First-principles data

Within binary-encounter-Bethe (BEB) theory on G0W0 levels//ωB97X-D3(BJ), gaseous SeEtCl (name: chloro(ethyl)selenium) (remark: not checked against measurements) is found to have a total electron-impact ionization cross section at 70 eV of 13.9 Å², a total electron-impact ionization cross section at 100 eV of 13.2 Å², a total electron-impact ionization cross section at 200 eV of 10.1 Å², a total electron-impact ionization cross section at 500 eV of 5.71 Å² and a total electron-impact ionization cross section at 1000 eV of 3.41 Å².
Within binary-encounter-Bethe (BEB) theory on G0W0 levels//ωB97X-D3(BJ), gaseous SnH(CF3) (name: hydrido(trifluoromethyl)tin) (remark: not checked against measurements) is found to have a total electron-impact ionization cross section at 70 eV of 9.20 Å², a total electron-impact ionization cross section at 100 eV of 9.29 Å², a total electron-impact ionization cross section at 200 eV of 7.88 Å², a total electron-impact ionization cross section at 500 eV of 4.93 Å² and a total electron-impact ionization cross section at 1000 eV of 3.07 Å².
gaseous FeBr(CO) (name: bromo(carbonyl)iron) was studied in binary-encounter-Bethe (BEB) theory on G0W0 levels//ωB97X-D3(BJ) (remark: not checked against measurements), where its total electron-impact ionization cross section at 70 eV equals 10.8 Å², its total electron-impact ionization cross section at 100 eV equals 10.8 Å², its total electron-impact ionization cross section at 200 eV equals 9.13 Å², its total electron-impact ionization cross section at 500 eV equals 5.73 Å² and its total electron-impact ionization cross section at 1000 eV equals 3.58 Å².
Within binary-encounter-Bethe (BEB) theory on G0W0 levels//ωB97X-D3(BJ), gaseous WCl5(PMe3) (name: pentachloro(trimethylphosphine)tungsten) (remark: not checked against measurements) is found to have a total electron-impact ionization cross section at 70 eV of 36.4 Å², a total electron-impact ionization cross section at 100 eV of 34.6 Å², a total electron-impact ionization cross section at 200 eV of 26.6 Å², a total electron-impact ionization cross section at 500 eV of 15.2 Å² and a total electron-impact ionization cross section at 1000 eV of 9.12 Å².
Within binary-encounter-Bethe (BEB) theory on G0W0 levels//ωB97X-D3(BJ), gaseous BMe2(StBu) (name: (tert-butanethiolato)dimethylborane) (remark: not checked against measurements) is found to have a total electron-impact ionization cross section at 70 eV of 24.3 Å², a total electron-impact ionization cross section at 100 eV of 23.3 Å², a total electron-impact ionization cross section at 200 eV of 18.0 Å², a total electron-impact ionization cross section at 500 eV of 10.4 Å² and a total electron-impact ionization cross section at 1000 eV of 6.22 Å².
Within binary-encounter-Bethe (BEB) theory on Hartree-Fock orbitals with an ωB97M-V threshold, gaseous NiH(dmamp) (name: (1-dimethylamino-2-methyl-2-propoxo)hydridonickel) (remark: not checked against measurements; its ionization threshold is unsure) is found to have a total electron-impact ionization cross section at 70 eV of 20.6 Å², a total electron-impact ionization cross section at 100 eV of 20.7 Å², a total electron-impact ionization cross section at 200 eV of 17.4 Å², a total electron-impact ionization cross section at 500 eV of 10.8 Å² and a total electron-impact ionization cross section at 1000 eV of 6.70 Å².
Within binary-encounter-Bethe (BEB) theory on G0W0 levels//ωB97X-D3(BJ), gaseous SeCl(NiPr2) (name: chloro(diisopropylamido)selenium) (remark: not checked against measurements) is found to have a total electron-impact ionization cross section at 70 eV of 27.8 Å², a total electron-impact ionization cross section at 100 eV of 26.7 Å², a total electron-impact ionization cross section at 200 eV of 20.7 Å², a total electron-impact ionization cross section at 500 eV of 11.9 Å² and a total electron-impact ionization cross section at 1000 eV of 7.18 Å².
Within binary-encounter-Bethe (BEB) theory on Hartree-Fock orbitals with an ωB97M-V threshold, gaseous SeCl(NEt2) (name: chloro(diethylamido)selenium) (remark: not checked against measurements) is found to have a total electron-impact ionization cross section at 70 eV of 19.6 Å², a total electron-impact ionization cross section at 100 eV of 18.9 Å², a total electron-impact ionization cross section at 200 eV of 14.8 Å², a total electron-impact ionization cross section at 500 eV of 8.58 Å² and a total electron-impact ionization cross section at 1000 eV of 5.17 Å².
gaseous Ir(acac)(CO)2 (name: (acetylacetonato)dicarbonyliridium) was studied in binary-encounter-Bethe (BEB) theory on G0W0 levels//ωB97X-D3(BJ) (remark: not checked against measurements), where its total electron-impact ionization cross section at 70 eV equals 28.2 Å², its total electron-impact ionization cross section at 100 eV equals 28.0 Å², its total electron-impact ionization cross section at 200 eV equals 23.0 Å², its total electron-impact ionization cross section at 500 eV equals 13.9 Å² and its total electron-impact ionization cross section at 1000 eV equals 8.54 Å².
Within binary-encounter-Bethe (BEB) theory on G0W0 levels//ωB97X-D3(BJ), gaseous MoF4(NH2) (name: amidotetrafluoromolybdenum) (remark: not checked against measurements) is found to have a total electron-impact ionization cross section at 70 eV of 11.0 Å², a total electron-impact ionization cross section at 100 eV of 11.7 Å², a total electron-impact ionization cross section at 200 eV of 10.5 Å², a total electron-impact ionization cross section at 500 eV of 6.80 Å² and a total electron-impact ionization cross section at 1000 eV of 4.30 Å².
Within binary-encounter-Bethe (BEB) theory on G0W0 levels//ωB97X-D3(BJ), gaseous SeOBr (name: bromooxoselenium) (remark: not checked against measurements) is found to have a total electron-impact ionization cross section at 70 eV of 9.42 Å², a total electron-impact ionization cross section at 100 eV of 9.06 Å², a total electron-impact ionization cross section at 200 eV of 7.06 Å², a total electron-impact ionization cross section at 500 eV of 4.09 Å² and a total electron-impact ionization cross section at 1000 eV of 2.46 Å².
Within binary-encounter-Bethe (BEB) theory on G0W0 levels//ωB97X-D3(BJ), gaseous RuCl4 (name: ruthenium tetrachloride) (remark: not checked against measurements; a ground state's spin is unsure) is found to have a total electron-impact ionization cross section at 70 eV of 18.7 Å², a total electron-impact ionization cross section at 100 eV of 18.1 Å², a total electron-impact ionization cross section at 200 eV of 14.2 Å², a total electron-impact ionization cross section at 500 eV of 8.25 Å² and a total electron-impact ionization cross section at 1000 eV of 4.98 Å².
Within binary-encounter-Bethe (BEB) theory on G0W0 levels//ωB97X-D3(BJ), gaseous GeH2(SiH3) (name: dihydrido(silyl)germanium) (remark: not checked against measurements) is found to have a total electron-impact ionization cross section at 70 eV of 9.48 Å², a total electron-impact ionization cross section at 100 eV of 8.63 Å², a total electron-impact ionization cross section at 200 eV of 6.21 Å², a total electron-impact ionization cross section at 500 eV of 3.38 Å² and a total electron-impact ionization cross section at 1000 eV of 1.98 Å².
Within binary-encounter-Bethe (BEB) theory on G0W0 levels//ωB97X-D3(BJ), gaseous SeS2 (name: selenium disulfide) (remark: not checked against measurements; spin-contaminated) is found to have a total electron-impact ionization cross section at 70 eV of 11.9 Å², a total electron-impact ionization cross section at 100 eV of 11.0 Å², a total electron-impact ionization cross section at 200 eV of 8.09 Å², a total electron-impact ionization cross section at 500 eV of 4.46 Å² and a total electron-impact ionization cross section at 1000 eV of 2.63 Å².
Within binary-encounter-Bethe (BEB) theory on G0W0 levels//ωB97X-D3(BJ), gaseous Zr(OMe)4(PH3) (name: tetramethoxo(phosphine)zirconium) (remark: not checked against measurements) is found to have a total electron-impact ionization cross section at 70 eV of 29.9 Å², a total electron-impact ionization cross section at 100 eV of 29.4 Å², a total electron-impact ionization cross section at 200 eV of 23.7 Å², a total electron-impact ionization cross section at 500 eV of 14.1 Å² and a total electron-impact ionization cross section at 1000 eV of 8.59 Å².
gaseous Pt(CO)3(CNMe) (name: tricarbonyl(methyl isocyanide)platinum) was studied in binary-encounter-Bethe (BEB) theory on Hartree-Fock orbitals with an ωB97M-V threshold (remark: not checked against measurements), where its total electron-impact ionization cross section at 70 eV equals 19.1 Å², its total electron-impact ionization cross section at 100 eV equals 19.3 Å², its total electron-impact ionization cross section at 200 eV equals 16.2 Å², its total electron-impact ionization cross section at 500 eV equals 9.95 Å² and its total electron-impact ionization cross section at 1000 eV equals 6.15 Å².